First-principles data

SCAN predicts that Ni3PdIn8 (space group Pm-3m, No. 221) (remark: doubtful) has a density of states within about 0.4 eV of the Fermi energy of 0.385 states/eV per atom.
DFT-LDA gives CdPbSe2 (space group P4/mmm, No. 123) a density of states within about 0.4 eV of the Fermi energy of 0.212 states/eV per atom.
optPBE-vdW predicts that Zr2PSe2 (space group C2/m, No. 12) has a density of states within about 0.4 eV of the Fermi energy of 0.334 states/eV per atom and a frequency of the highest optical mode at Γ in the computed cell of 358.9 cm^-1.
r2SCAN+rVV10 predicts that Y2Zn4AlGa3 (space group C222, No. 21) has a density of states within about 0.4 eV of the Fermi energy of 0.229 states/eV per atom and an YZn2Ga2–YZn2Al2 mixing energy (I4/mmm endmembers as reference) of -0.526 meV atom⁻¹.